First-principles data

* tetragonal PaAuO₄ (space group I4/mcm, #140): r²SCAN calculated VBM–CBM gap 1.0 eV
* rhombohedral AlGaS₃ (space group R3m, #160): HSE06 calculated VBM–CBM gap 3.3 eV
* orthorhombic Ta₂LaO₅N (space group Pnma, #62): HSE06 calculated VBM–CBM gap 3.4 eV
* Ti3(AsO4)4 (space group Fd-3): HSE06 calculated VBM–CBM gap 4.9 eV
* triclinic Al₄Tl₈Si₂Te₃Se₁₁ (space group P1, #1): r²SCAN+rVV10 calculated VBM–CBM gap 1.6 eV
* SrSi4O9 (space group C2): HSE06 calculated VBM–CBM gap 6.5 eV
* trigonal Re₂NiZn₂TeO₁₄ (space group P3̄, #147): HSE06 calculated VBM–CBM gap 2.7 eV
* orthorhombic Zn₃Cs₄As₂S₂ (space group Cccm, #66): HSE06+D3 calculated VBM–CBM gap 2.4 eV